Simulation summary

formula; space group; system; theory; workfunction [eV]; experimental value
cubic Ta2VIr(331) slab; Fm-3m; -; r2SCAN; 4.19; -
rhombohedral Mg2IrCu3(21-31) slab; R-3m; -; PBEsol; 4.06; -
monoclinic FeCo4Al(11-2) slab; C2/m; -; r2SCAN; 4.78; -
orthorhombic Zr3ZnGa3(010) slab; Cmcm; -; r2SCAN; 3.92; -
orthorhombic ScIrCu(103) slab; Imma; -; r2SCAN; 4.03; -
alpha-Hf(11-22) slab; -; -; r2SCAN+rVV10; 3.76; Hf (hcp, P63/mmc): work function = 3.9 eV (photoemission)
tetragonal Ti2WB2(111) slab; P4/mbm; -; r2SCAN; 4.43; -
orthorhombic Y3CuGe2(102) slab; Pnma; -; r2SCAN+rVV10; 3.12; -
tetragonal Mg4AuHg3(104) slab; P4/mmm; -; r2SCAN; 4.01; -
CsCl-type LiPd(110) slab; -; -; PBEsol; 3.97; -
orthorhombic Sr2Ni9Ge(010) slab; Cmmm; -; r2SCAN; 2.67; -
orthorhombic Cr3C2(101) slab; Pnma; spin polarisation off; PBEsol; 4.53; -
rhombohedral PtIrTe3(0001) slab; R-3m; -; r2SCAN+rVV10; 5.23; -
Lu2Ni3Si; P63/mmc; (10-11) surface, no spin; r2SCAN; 3.19; -
tetragonal Ca5Bi3O(100) slab; I4/mcm; -; r2SCAN; 2.62; -
orthorhombic ScRhAl(201) slab; Pnma; -; r2SCAN; 3.87; -
orthorhombic ScNiGe(210) slab; Pnma; spin polarisation off; r2SCAN; 4.19; -
Nb3N; Pnma; (001) surface; LDA; 3.90; -
orthorhombic ZrPdAl2(041) slab; Cmcm; -; r2SCAN; 4.05; -
monoclinic Pt6Si5(10-1) slab; P2_1/m; -; RPBE; 4.66; -
Pd5Bi2; C2/m; (101) surface; r2SCAN; 4.50; -
tetragonal Zr2Ni2In(211) slab; P4/mbm; spin polarisation off; r2SCAN; 3.94; -
alpha-NbPt3(102) slab; -; -; PBEsol; 5.10; -
Sc4O5; I4/m; (001) surface; r2SCAN; 1.73; -
tetragonal Sm5Zn4In(105) slab; P4/mmm; -; r2SCAN; 3.47; -
HfTiAl; P63/mmc; (11-24) surface; r2SCAN; 3.93; -
orthorhombic AcHf4N6(130) slab; Cmcm; -; r2SCAN; 1.67; -
trigonal V2C(10-10) slab; P-3m1; -; r2SCAN; 3.24; -
tetragonal LiHf4N5(310) slab; I4/m; -; r2SCAN+rVV10; 2.19; -
TiNiSi-type YPdAl(210) slab; -; -; r2SCAN; 3.61; -
orthorhombic Sr3Rh2Sn7(100) slab; Cmmm; -; r2SCAN; 3.72; -
orthorhombic CaRhIn(100) slab; Pnma; -; r2SCAN+rVV10; 2.85; -